Computed values

| formula | symmetry | case | functional | remark | result |
|---|---|---|---|---|---|
| single Ni adatom at a close-packed step on the Mo(110) surface | - | - | transition-state theory on PBEsol with r2SCAN+rVV10's prefactor | the same calculation in r2SCAN+rVV10 missed its lab check on barriers | rate constant k(25 °C) per path for terrace hops 21000 s⁻¹; rate constant k(100 °C) per path for terrace hops 780000 s⁻¹; rate constant k(250 °C) per path for terrace hops 4.9e+07 s⁻¹; rate constant k(400 °C) per path for terrace hops 4.8e+08 s⁻¹ |
| Ir | Fm-3m | (775) surface, unreconstructed, vicinal to (111) | LDA on rescaled PBEsol geometries | not checked against measurements | surface energy per unit area 3.0 J m-2 |
| t-Hf0.5Zr0.5O2:Al (P42/nmc) with 6.25% Al on the cation sublattice and 1.56% charge-compensating V_O on the O sublattice | - | epitaxially strained to the (001) plane of the polar phase at -1% biaxial strain, in its own lowest-energy orientation, single Hf15Zr15Al2O63 SQS | LDA | not checked against measurements | average high-frequency dielectric constant ε_∞ 5.25 |
| gas-phase dissociative electron attachment e⁻ + MnMe(CO)2 → MnMe(CO)⁻ + CO | - | - | PBE0-D3(BJ)//ωB97X-D3(BJ) | not checked against measurements | thermochemical threshold at 0 K 0.09 eV |
| gaseous Ni(NMe2)2 | - | name: bis(dimethylamido)nickel | ωB97M-V//ωB97X-D3(BJ) | not checked against measurements; a ground state's spin is unsure; spin-contaminated | vertical IE 6.87 eV; adiabatic IE 6.76 eV |
| Si(001)–Si4O5N2 interface | - | Si atom (bonded to 2 O at 1.62 to 1.64 Å, 1 N at 1.72 Å and 1 Si at 2.32 Å; 0.9 Å into the amorphous Si4O5N2 from the interface) in a stack | PBEsol ΔSCF on HSE06 geometries | atoms' shifts narrowly missed their lab check; one small model of the interface; the frozen core made Si's shifts 12% too large in test molecules; includes this model's interface dipole | Si 2p core-level shift with respect to the mean binding energy in the silicon interior 1.73 eV; Si 2p binding energy shift without final-state screening, measured from the average line inside the silicon 0.56 eV; Si 2p final-state shift vs. the mean BE inside the Si layer 1.17 eV |
| Ni(iPr-amd)2 adsorbed on Si-terminated NiSi2(111) | - | iPr-amd: N,N'-diisopropylacetamidinate | optB88-vdW//rev-vdW-DF2 | the same calculation in rev-vdW-DF2 missed its lab check on binding energies | Gibbs adsorption energy within the harmonic approximation at 200 °C and 10 Pa -1.63 eV; Gibbs adsorption energy within the harmonic approximation at 300 °C and 10 Pa -1.27 eV; Gibbs adsorption energy within the harmonic approximation at 400 °C and 10 Pa -0.91 eV |
| CH3CN + O → CH2CN + OH reaction with all species adsorbed on Cu(111) | - | - | harmonic transition-state theory on optB88-vdW//rev-vdW-DF2 | the same calculation in rev-vdW-DF2 missed its lab check on barriers; a lower minimum lies just before the saddle | log10 of the forward reaction rate per site in s⁻¹ at unit coverages and 200 °C 10.0; log10 of the forward reaction rate per site in s⁻¹ at unit coverages and 300 °C 10.3; log10 of the forward reaction rate per site in s⁻¹ at unit coverages and 400 °C 10.5 |
| the gas-phase dissociative electron attachment e⁻ + GeHMe3 → GeHMe2⁻ + CH3 | - | - | B2GP-PLYP-D3(BJ)//ωB97X-D3(BJ) | not checked against measurements | thermochemical threshold at 0 K 2.16 eV |
| the aqueous cleavage of the Si-O bond of SiF3-OSiH3 (a cluster model of SiO2) by water (helped by NH4⁺) | - | 3 further explicit waters, etchant at 1 mol/L, associative path | ωB97M-V/SMD//B3LYP-D4 | this method missed its lab check | electronic energy of the adduct (third intermediate) referenced to the infinitely separated reactants -27.9 kJ mol⁻¹; electronic energy ΔE of transition state 4 (Si–O bond rupture) referenced to the free reactants -24.6 kJ mol⁻¹; relative electronic energy of the product complex (separated reactants set to zero) -28.5 kJ mol⁻¹ |
| a-InGaZnO4 at a low density of 5.53 g/cm³ | - | Zn atom (bonded to 4 O; 3.42 Å from the defect) at an O vacancy holding one H (charge +1; as H on metal; the missing O was bonded to 3 Ga and 1 Zn; nearest metals Ga at 2.1 Å, Zn at 2.2 Å, Ga at 2.4 Å, Ga at 2.5 Å and Ga at 3.1 Å) | r2SCAN | such values missed their lab check; a learned potential made the glass; the structure isn't a minimum in HSE06 | C_Q (e²qQ/h) of ⁶⁷Zn -26.5 MHz; asymmetry parameter η of the electric field gradient tensor 0.67 |
| rutile TiO2/SnO2 (110) superlattice | - | 2/1 cation-plane sequence, zero-stress P2/m structure, ideal rutile axis convention, a ≤ b | PBEsol on r2SCAN+rVV10 geometries | not checked against measurements; the rutile cell can't hold a distortion that may lower it | average a-axis dynamical effective charge of oxygen -2.56 e; mean Born effective charge Z*_bb of O -2.52 e; ⟨Z*_cc⟩ of O -3.17 e |
| hydroxylated ZnO (wurtzite) (0001), 5.6 bridging OH/nm^2 | - | reaction O-H* + Hf(NMe2)4 → O-Hf(NMe2)3* + HNMe2 (first ligand exchange), 1.08 nm² supercell | HSE06-D3(BJ)//r2SCAN+rVV10 | not checked against measurements; the polar slab has an unscreened field | reactant adsorption energy (negative if bound) -3.01 eV; reaction energy ΔE, separated reactants → separated products -3.11 eV; energy of reaction from isolated reactants to adsorbed products, before any product desorbs -3.48 eV; energy required to desorb the gaseous product 0.37 eV |
| gaseous Se(SiH3)Cl⁻ | - | doublet, anion of: chloro(silyl)selenium | ωB97X-D3(BJ) | - | Hirshfeld atomic charge of Se -0.31 e; silyl group charge (Hirshfeld) -0.19 e; Hirshfeld atomic charge of Cl -0.50 e; Hirshfeld spin density on Se 0.67; silyl Hirshfeld spin population 0.04; Hirshfeld spin density on Cl 0.29 |
| gaseous Zn(dmae)2 | - | name: bis(2-dimethylaminoethoxo)zinc | PBE0-D3(BJ)//ωB97X-D3(BJ) | not checked against measurements | vertical IE 7.62 eV; adiabatic ionization energy (rearranged cation) 7.17 eV |
| gaseous WF5(SMe)⁻ | - | doublet, anion of: pentafluoro(methanethiolato)tungsten | ωB97X-D3(BJ) | - | zero-point vibrational energy (ZPVE) 1.359 eV |
| the reaction SiClOCH(CH3)2* → CH3CH(CH3)O* + SiCl* on Si-terminated C54-TiSi2(111) | - | - | RPBE//rev-vdW-DF2 | not checked against measurements | reaction energy E_rxn, non-interacting separate adsorbates 0.51 eV |
| elementary step CH2CNHCH* → CH2CNHC* + H* at the Co/Si-terminated (100) surface of CoSi | - | - | optB88-vdW//rev-vdW-DF2 | the same calculation in rev-vdW-DF2 missed its lab check | E_TS − E_IS, with the adsorbed reactant as initial state 0.98 eV |
| α-cristobalite SiO2(101) slab with a surface concentration of 4.9 F atoms per nm² | - | etch step (*O)2SiF2 + F(g) → (*O)SiF3 + *O• (F• breaking the Si-O back bond, from the Si side; once the site has reacted with 1 HF), 1.63 nm² supercell | r2SCAN+rVV10 | this method missed its lab check on barriers; no saddle was found; semilocal DFT tends to lower or remove radicals' barriers; the barrier from the intact adsorbed state is unknown | E_TS − E_IS 0.00 eV |
| ruthenium metal | P63/mmc | substitutional titanium | r2SCAN | - | partial charge on titanium from Bader analysis 1.45 e; atomic magnetic moment of titanium 0.0 μ_B; relaxation volume ΔV_rel 1.8 Å³; d_min(Ti-Ru) 2.66 Å |
| GaF3(01-12) surface at its five-coordinated site | - | reaction Ga* + 3 F* + 2 HCOOH(g) → Ga vacancy + GaF(HCOO)2(g) + 2 HF(g) at a top Ga atom (originally bonded to 5 F), 2.01 nm² supercell | r2SCAN+rVV10 | this method missed its lab check on which materials etch | ΔE_rxn per atom removed (overall reaction) 4.14 eV |
| a free-standing (111) film of 8 cation layers cut from polar orthorhombic (Pca21) HfO2 | - | polar axis c, with 1 × (OH⁻ added on the positive face and H⁺ added on the negative face) per 45 Å² cell | one-shot HSE06 on r2SCAN+rVV10 orbitals and geometries | not checked against measurements; sensitive to the arrangement of H | Δ(E_vac − E_VBM) relative to the bare film (bulk VBM, mean of the two faces) -0.63 eV |
| a 3-layer stack of BN in Ab Ca Ab stacking | - | sites lettered from the bottom, anions in capitals | rev-vdW-DF2 with spin-orbit coupling | not checked against measurements | E_VBM relative to the top-surface vacuum level, at k = Γ + 0.95(K − Γ) -5.948 eV; layer 1 contribution to the VBM (layers counted from the bottom) 10 %; layer 2 contribution to the VBM (layers counted from the bottom) 79 %; layer 3 contribution to the VBM (layers counted from the bottom) 10 %; conduction band minimum at M relative to the top vacuum level -1.548 eV; projected weight of the lowest-energy conduction band state on layer 1 from the bottom 29 % |
| zinc-blende GeSi | F-43m | interstitial Na | DD-RSH-CAM + a hydrogenic model with r2SCAN's band mass | a lower state may be missing; this method missed its lab check | transition level ε(1+/0) measured from the VBM 0.99 eV; transition level ε(1+/0) measured down from the CBM 0.02 eV |
| β-gallium(III) oxide | C2/m | interstitial nitrogen atom | HSE06 | a lower state may be missing; a charge may not be stable; the host's gap may be too narrow; this method missed its lab check | transition level ε(0/1-) measured from the VBM 4.13 eV; transition level ε(0/1-) measured down from the CBM 0.09 eV |
| bare RuAl(110) | - | C atom (bonded to H, 2 C and Ni, and to Ru of the surface; one of 2 alike) of intact adsorbed NiCp2, coverage 1.00 per nm² | PBEsol ΔSCF on r2SCAN+rVV10 geometries | not checked against measurements; partly dissociated, with a bond stretched by over 18% | XPS chemical shift of C 1s vs. C bonded to 4 H in CH4(g) (adsorbate-free surface work function added) -1.66 eV |
| the aqueous cleavage of the Ge-Si bond of GeH2(SiH3)-SiH3 (a cluster model of SiGe) by H2F3⁻ | - | 3 further explicit waters, etchant at 1 mol/L, direct path with no adduct | LC-ωPBE-D3(BJ)/SMD//B3LYP-D4 | this method missed its lab check; ωB97M-V's barriers for Ge and SiGe are far above those from measured etch rates | activation free energy at 25 °C (largest rise from the reactants or any earlier minimum) 181.5 kJ mol⁻¹; log10(k_Eyring/s⁻¹) per bond at 25 °C with 1 mol/L etchant -19.0 |
| Ti_Hf in an amorphous-HfO2 stack with Ti3AlC(001) electrodes on both sides | - | interface 1, 2.2 Å from the electrode's outermost plane, site bonded to 1 Al and 5 O, 7.2×10¹³ /cm² | PBEsol | one site in one model; includes a wider rearrangement of the stack; not checked against measurements | formation energy at the electrode's Fermi level (against hcp Ti and hcp Hf) 0.84 eV |
| 3C-gallium(III) phosphide | - | vacancy on the phosphorus sublattice, charge +2, spin 1/2, about C3v symmetry, nucleus: P with 4 Ga at 2.35 to 2.36 Å, 5.77 Å from the atom with the most spin, mean of 3 alike | HSE06 | this charge is never the stable one | atomic spin population (Voronoi partitioning) 0.006 electrons; PAW-sphere p spin population of the atom 0.004 electrons |
| OH-covered Cu2O(100) (5.6 bridging OH per nm²), a model for native Cu oxide | - | reaction O-H* + Ru(cymene)(chd) → O-Ru(cymene)(chd·H)* (Ru(cymene)(chd) = (1,3-cyclohexadiene)(p-cymene)ruthenium), surface cell area 1.43 nm² | optB88-vdW//r2SCAN+rVV10 | not checked against measurements | energy of the adsorbed products relative to the separated reactants -0.55 eV |
| a 5-atom Co cluster on bare MgO(100) | - | unreacted with the surface | PBEsol | the same calculation in r2SCAN+rVV10 missed its lab check; the flat form isn't level | energy of the heaped or upright form less the flat-lying form -1.08 eV |
| calcium fluoride | Fm-3m | brittle cleavage parallel to the (111) crystallographic plane, CaF2 prototype, two F-terminated surfaces, initial interplanar distance 1.57 Å at the cleavage plane | PBEsol on rescaled r2SCAN geometries | not checked against measurements | relaxed work of separation W_sep in the 1×1 surface cell (both surfaces combined) 0.845 J m-2; unrelaxed cleavage energy (total for both faces) 0.849 J m-2; critical stress σ_c for rigid cleavage, estimated at the r²SCAN peak-stress opening 8.04 GPa |